Computed values

Ta2Nb2C3Si [R3m], -1.5% uniaxial strain along [0001]
functional: MACE-MPA-0 (machine-learned potential)
volume: 12.7 Å³ per atom